At the r²SCAN+D4 level, Bi₂GeTe₄ (R3̄m) shows a theoretical density of 7.24 g/cm³ and an E_hull (compound itself excluded from the hull) of 27 meV per atom. When Bi2GeTe4 (R-3m) is measured, the density is 7.512 g/cm³ (trigonal, X-ray density).